formula & symmetry & case & theory & remark & maximum zone-center phonon frequency (no LO-TO splitting) [cm⁻¹] \\
\hline
monoclinic ordered Rb$_{0.5}$K$_{0.5}$O & #15 & - & DFT-PBEsol & without LO-TO splitting & 843 \\
MgAgCl3 & R-3 & +3% biaxial strain in the (0001) plane & DFT-PBEsol & without LO-TO splitting & 280 \\
AlB2-type tantalum diboride & - & +2.4% (10$\bar{1}$0) biaxial strain & DFT-HSE06 & doubtful; without LO-TO splitting & 806 \\
WO3 & Pm-3m & +1.2% biaxial strain in the (111) plane & DFT-HSE06 & without LO-TO splitting & 571 \\
cubic Ag$_3$VTe$_4$ & #215 & - & DFT (LDA) & without LO-TO splitting & 258 \\
rhombohedral SrAg$_6$F$_8$ & #148 & - & DFT-PBEsol & doubtful: it relaxed to a cell whose proportions differ from the given one's by over 8%; without LO-TO splitting & 355 \\
hexagonal titanium disulfide (TiS$_2$) & #186 & +1.6% (0001) biaxial strain & r²SCAN+D3(BJ) & without LO-TO splitting & 387 \\
RbLiTa2O6 & Pmm2 & - & PET-MAD-S 1.6 (machine-learned potential) & without LO-TO splitting & 825 \\
monoclinic Li$_3$Tl$_2$Br$_5$ & #12 & +1% (001) biaxial strain & DFT-r2SCAN & without LO-TO splitting & 339 \\
PbFCl-type lanthanum fluoride selenide & - & - & SOGGA & without LO-TO splitting & 292 \\
B27 titanium monosilicide & - & +1% (001) biaxial strain & DFT (LDA) & without LO-TO splitting & 452 \\
LaNiGe & P-6m2 & - & DFT-HSE06 & without LO-TO splitting & 235 \\
Li2CrOF5 & Cm & - & DFT-r2SCAN & without LO-TO splitting & 1053 \\
PNO2F6 & C2/m & at 1 GPa & rVV10 & without LO-TO splitting & 2308 \\
hexagonal close-packed aluminum & - & +2.4% shear, axes [1$\bar{1}$00] and [0001] & DFT-PBEsol & without LO-TO splitting & 320 \\
wolframite-type GaTaO4 & P2/c & - & DFT-HSE06 & without LO-TO splitting & 851 \\
monoclinic GaCl$_2$I & #12 & under 3 GPa pressure & r²SCAN+D3(BJ) & without LO-TO splitting & 425 \\
orthorhombic CoNiAgIr & #25 & at the lattice parameters of CoNiAgCu & DFT-r2SCAN & without LO-TO splitting & 309 \\
tetragonal Ca$_2$SrZr$_2$O$_7$ & #139 & - & MACE-MPA-0 (machine-learned potential) & without LO-TO splitting & 757 \\
B2 nickel monoaluminide & #221 & +3% shear, axes [110] and [001] & DFT-PBEsol & without LO-TO splitting & 325 \\
monoclinic Pb$_2$Sn$_2$Se$_2$STe & #8 & +1% (001) biaxial strain & PET-OMat-S (machine-learned potential) & without LO-TO splitting & 161 \\
Sc3InO & Pm-3m & - & vdW-DF3-opt2 & without LO-TO splitting & 467 \\
SrLaNi₂N₂ & P4̄m2 & - & PET-OMat-S (machine-learned potential) & without LO-TO splitting & 689 \\
CaCoS2O8 & C2/m & - & B3LYP & without LO-TO splitting & 1226 \\
tetragonal ScZrTaO$_6$ & #102 & -1.2% (001) biaxial strain & MACE-MPA-0+D3(BJ) (machine-learned potential) & without LO-TO splitting & 829 \\
rhombohedral Mg$_2$Cd$_5$STe$_6$ & #160 & - & DFT-r2SCAN & without LO-TO splitting & 361 \\
Ca4La4IrRu & I4/mmm & - & DFT-HSE06 & without LO-TO splitting & 210 \\
cubic RhNiAl$_2$ & #225 & - & DFT-r2SCAN & without LO-TO splitting & 338 \\
trigonal MgCdZn$_2$S$_4$ & #156 & - & DFT-r2SCAN & without LO-TO splitting & 383 \\
hexagonal Re$_3$N & #187 & - & PET-MAD-S 1.6 (machine-learned potential) & without LO-TO splitting & 539 \\
monoclinic SnZr$_2$S$_2$Se$_4$ & #5 & - & r²SCAN+D3(BJ) & without LO-TO splitting & 302 \\
Ti6O & P-31m & -1% uniaxial strain along [11-20] & DFT-r2SCAN & without LO-TO splitting & 510 \\